Computed values

PdAu8 (space group I4/mmm); SOGGA (remark: doubtful: it includes the strain energy of another functional's geometry); ΔE_f 0.0 eV per atom
Fe4CoAl (space group P4/mmm), neutral Fe vacancy (14-fold site), 24-atom simulation cell, with respect to the elemental phases; r2SCAN+rVV10; formation energy 1.2 eV
RbNaHgF6 (space group P312); r2SCAN+SOC (remark: doubtful: the cell's symmetry or starting geometry may have kept it from a lower structure); D(E) averaged from about 0.2 eV below to about 0.2 eV above E_F 1.222 states/eV per atom
TaCoNi2, thin (100)-oriented layer, ca. 7 Å thick, outermost cobalt exchanged for ruthenium; hybrid DFT (HSE06); calculated band gap 0.0 eV